Zr4WC4 [I4/m] by DFT-HSE06 -> density of states within about 0.2 eV of the Fermi level 0.331 states/eV per atom, shear modulus (Hill average) 153.1 GPa, Young's modulus (Hill average) 372.6 GPa, elastic constant C11 464.4 GPa, elastic constant C12 108.9 GPa, elastic constant C13 101.7 GPa